Simulation summary

When monoclinic In3GaTeSe2S [Pm, no. 6] is calculated with r2SCAN+D3(BJ), the D_calc is 5.208 g/cc, the ⟨dNN⟩ is 2.549 Å, the cell parameter a is 6.898 Å, the b is 4.002 Å, the cell length c is 8.751 Å and the angle β between the conventional lattice vectors a and c is 105.1 degrees.

We ran hybrid DFT (HSE06) on tetragonal Cs3KV4N8 [P-4m2, no. 115] and found that its D_calc is 4.455 g/cc, its ⟨dNN⟩ is 2.187 Å, its cell parameter a is 5.835 Å, its cell length c is 8.251 Å, its mean nearest-neighbour (NN) distance of cesium for a coordination number of 20 is 3.485 Å and its mean nearest-neighbour (NN) distance of potassium for a coordination number of 20 is 3.471 Å.

When cubic Co8MnAl3Ga4 [Pm-3m, no. 221] is calculated with DFT (r2SCAN), the D_calc is 8.018 g/cc, the ⟨dNN⟩ is 2.455 Å, the cell parameter a is 5.683 Å, the mean nearest-neighbour (NN) distance of manganese for a coordination number of 8 is 2.472 Å and the mean nearest-neighbour (NN) distance of aluminum for a coordination number of 8 is 2.457 Å.

We ran r2SCAN+D3(BJ) on orthorhombic Hf4Ni4BiSb3 [Fmm2, no. 42] and found that its D_calc is 10.13 g/cc, its ⟨dNN⟩ is 2.566 Å, its cell parameter a is 6.370 Å, its b is 8.013 Å, its cell length c is 19.56 Å and its mean shortest distance from Bi to any other atom is 2.736 Å.

In experiments on BaMgSi (anti-PbFCl type, P4/nmm), the density is 3.76 g/cm³ (from cell volume, X-ray). When orthorhombic BaMgSi [Pnma, no. 62] is calculated with DFT (r2SCAN), the D_calc is 3.781 g/cc, the ⟨dNN⟩ is 3.015 Å, the cell parameter a is 8.222 Å, the b is 4.790 Å, the cell length c is 8.461 Å and the mean nearest-neighbour (NN) distance of magnesium for a coordination number of 4 is 2.897 Å.

We ran DFT (PBEsol) on orthorhombic Gd2Pd4Si3Ge [Amm2, no. 38] and found that its D_calc is 8.720 g/cc, its ⟨dNN⟩ is 2.532 Å, its cell parameter a is 5.868 Å, its b is 5.844 Å, its cell length c is 9.963 Å and its mean nearest-neighbour (NN) distance of silicon for a coordination number of 5 is 2.415 Å.

When orthorhombic LaRuIrAsP [C2221, no. 20] is calculated with DFT (r2SCAN), the D_calc is 9.540 g/cc, the ⟨dNN⟩ is 2.523 Å, the cell parameter a is 5.712 Å, the b is 11.50 Å, the cell length c is 5.704 Å and the mean nearest-neighbour (NN) distance of arsenic for a coordination number of 4 is 2.455 Å.

When triclinic Pt4SnGe3Se4 [P1, no. 1] is calculated with hybrid DFT (HSE06), the D_calc is 10.49 g/cc, the ⟨dNN⟩ is 2.494 Å, the cell parameter a is 6.065 Å, the b is 6.094 Å, the cell length c is 6.138 Å and the mean nearest-neighbour (NN) distance of tin for a coordination number of 4 is 2.582 Å.

We ran DFT (r2SCAN) on orthorhombic In3GaP2Sb2 [Amm2, no. 38] and found that its D_calc is 5.197 g/cc, its ⟨dNN⟩ is 2.574 Å, its cell parameter a is 4.307 Å, its b is 8.684 Å, its cell length c is 12.29 Å and its mean nearest-neighbour (NN) distance of phosphorus for a coordination number of 4 is 2.569 Å.

When monoclinic Pt5PdTe9S3 [Cm, no. 8] is calculated with r2SCAN+D3(BJ), the D_calc is 8.851 g/cc, the ⟨dNN⟩ is 2.567 Å, the cell parameter a is 6.713 Å, the b is 11.64 Å, the cell length c is 11.38 Å and the angle β between the conventional lattice vectors a and c is 101.0 degrees.

When orthorhombic Zr2TiCo2Si3 [Cmc21, no. 36] is calculated with DFT (r2SCAN), the D_calc is 6.074 g/cc, the ⟨dNN⟩ is 2.418 Å, the cell parameter a is 3.755 Å, the b is 9.930 Å, the cell length c is 12.68 Å and the mean nearest-neighbour (NN) distance of zirconium for a coordination number of 15 is 3.005 Å.

We ran DFT (r2SCAN) on Pd3Rh4PtAg4 [Cm] and found that its D_calc is 12.33 g/cc, its ⟨dNN⟩ is 2.692 Å, its cell parameter a is 9.571 Å, its b is 5.529 Å, its cell length c is 8.391 Å and its angle β between the conventional lattice vectors a and c is 124.6 degrees.

When monoclinic In6Al3GaP2As8 [C2, no. 5] is calculated with hybrid DFT (HSE06), the D_calc is 4.913 g/cc, the ⟨dNN⟩ is 2.513 Å, the cell parameter a is 5.867 Å, the b is 29.48 Å, the cell length c is 5.866 Å and the angle β between the conventional lattice vectors a and c is 90.15 degrees.

When monoclinic V3Cr5C4O4 [Cm, no. 8] is calculated with DFT (PBEsol) (remark: doubtful: the cells may be in different spin or electronic states, so their differences needn't come from the stated change), the D_calc is 6.142 g/cc, the ⟨dNN⟩ is 1.981 Å, the cell parameter a is 19.87 Å, the b is 2.918 Å, the cell length c is 5.056 Å and the angle β between the conventional lattice vectors a and c is 104.6 degrees.

We ran hybrid DFT (HSE06) on monoclinic Sr2Pb4TeSe5 [C2, no. 5] and found that its D_calc is 6.843 g/cc, its ⟨dNN⟩ is 3.091 Å, its cell parameter a is 7.673 Å, its b is 13.34 Å, its cell length c is 7.672 Å and its angle β between the conventional lattice vectors a and c is 109.3 degrees.

We ran hybrid DFT (HSE06) on orthorhombic Sn3TeO4Br2 [Amm2, no. 38] and found that its D_calc is 5.885 g/cc, its ⟨dNN⟩ is 2.346 Å, its cell parameter a is 5.511 Å, its b is 5.528 Å, its cell length c is 13.11 Å and its mean nearest-neighbour (NN) distance of tin for a coordination number of 4 is 2.396 Å.